Task: estimate the r2SCAN result for a Ba1 O9 Ti4(0 1 2) slab in Pmmn (top layer O, then Ba (out of BaTi2O), TiO3, Ti, O, O, O, O, Ti2O (out of BaTi2O) and O).
Answer: filled surface-state level above Ev 0.19 eV, depth of empty surface states below the conduction band minimum 0.14 eV and azimuthally averaged tensile surface stress 1.7 N/m

Q: What does r2SCAN give for the (100) surface of Ta2O5 in Pbam (ending in O over Ta)?
A: The filled surface-state level above Ev is 0.12 eV and the azimuthally averaged tensile surface stress is -1.1 N/m.